Computed values

Q: What does PBEsol give for randomly placed interstitial C atoms in Co in P63/mmc (6.2 per 100 lattice sites, begun with parallel moments)?
A: The rough proportion of the projected density of states (PDOS) at the Fermi energy due to cobalt is 100 % and the rough proportion of the projected density of states (PDOS) at the Fermi energy due to carbon is 0.0 %.

Task: estimate the r2SCAN on PBEsol geometries result for randomly placed interstitial H atoms in Mo in Im-3m (6.0 per 100 lattice sites).
Answer: rough proportion of the projected density of states (PDOS) at the Fermi energy due to molybdenum 100 % and rough proportion of the projected density of states (PDOS) at the Fermi energy due to hydrogen 0.0 %

Q: What does r2SCAN on PBEsol geometries give for randomly located nitrogen vacancy defects (V_N) in cubic HfN in Fm-3m (5.8 per 100 lattice sites, or 12% of the N sites)?
A: The rough proportion of the projected density of states (PDOS) at the Fermi energy due to hafnium is 85 % and the rough proportion of the projected density of states (PDOS) at the Fermi energy due to nitrogen is 15 %.

Task: estimate the r2SCAN on PBEsol geometries result for a-Ir₃₅Si₆₅ (melt-quenched) (remark: a learned potential made the glass).
Answer: approximate relative weight of Ir states in the projected DOS at EF 70 % and approximate relative weight of Si states in the projected DOS at EF 30 %

Q: What does r2SCAN on PBEsol geometries give for O atoms randomly occupying interstitial sites in cubic AlRh in Pm-3m (11.8 per 100 lattice sites) (remark: not fully relaxed)?
A: The rough proportion of the projected density of states (PDOS) at the Fermi energy due to rhodium is 92 %, the rough proportion of the projected density of states (PDOS) at the Fermi energy due to aluminum is 3 % and the rough proportion of the projected density of states (PDOS) at the Fermi energy due to oxygen is 5 %.

Q: What does r2SCAN on PBEsol geometries give for aluminum atoms randomly occupying titanium lattice sites in tetragonal AlTi in P4/mmm (2.9 per 100 lattice sites, or 6% of the Ti sites)?
A: The rough proportion of the projected density of states (PDOS) at the Fermi energy due to titanium is 98 % and the rough proportion of the projected density of states (PDOS) at the Fermi energy due to aluminum is 2 %.

Q: What does r2SCAN on PBEsol geometries give for randomly located aluminum vacancy defects (V_Al) in cubic AlIr in Pm-3m (6.1 per 100 lattice sites, or 12% of the Al sites)?
A: The rough proportion of the projected density of states (PDOS) at the Fermi energy due to iridium is 97 % and the rough proportion of the projected density of states (PDOS) at the Fermi energy due to aluminum is 3 %.

Q: What does r2SCAN on PBEsol geometries give for randomly located silicon vacancy defects (V_Si) in orthorhombic RhSi in Pnma (6.0 per 100 lattice sites, or 12% of the Si sites) (remark: a cell changed shape, which a film might not allow)?
A: The rough proportion of the projected density of states (PDOS) at the Fermi energy due to silicon is 12 % and the rough proportion of the projected density of states (PDOS) at the Fermi energy due to rhodium is 88 %.

Q: What does r2SCAN on PBEsol geometries give for randomly located iridium vacancy defects (V_Ir) in hexagonal IrAl₃ in P6₃/mmc (6.2 per 100 lattice sites, or 25% of the Ir sites) (remark: the perfect host distorts too; many defects may have changed form on relaxing)?
A: The rough proportion of the projected density of states (PDOS) at the Fermi energy due to aluminum is 42 % and the rough proportion of the projected density of states (PDOS) at the Fermi energy due to iridium is 58 %.

Task: estimate the r2SCAN on PBEsol geometries result for silicon atoms randomly occupying chromium lattice sites in cubic Cr₃Si in Pm-3n (6.2 per 100 lattice sites, or 8% of the Cr sites).
Answer: rough proportion of the projected density of states (PDOS) at the Fermi energy due to chromium 99 % and rough proportion of the projected density of states (PDOS) at the Fermi energy due to silicon 1 %

Q: What does r2SCAN on PBEsol geometries give for randomly placed interstitial O atoms in CoSi2 in Fm-3m (12.1 per 100 lattice sites)?
A: The rough proportion of the projected density of states (PDOS) at the Fermi energy due to cobalt is 76 %, the rough proportion of the projected density of states (PDOS) at the Fermi energy due to silicon is 20 % and the rough proportion of the projected density of states (PDOS) at the Fermi energy due to oxygen is 4 %.

Task: estimate the r2SCAN on PBEsol geometries result for randomly placed Al atoms on Ta sites in TaN in Fm-3m (12.0 per 100 lattice sites, or 24% of the Ta sites) (remark: the perfect host distorts too).
Answer: rough proportion of the projected density of states (PDOS) at the Fermi energy due to tantalum 84 %, rough proportion of the projected density of states (PDOS) at the Fermi energy due to nitrogen 15 % and rough proportion of the projected density of states (PDOS) at the Fermi energy due to aluminum 1 %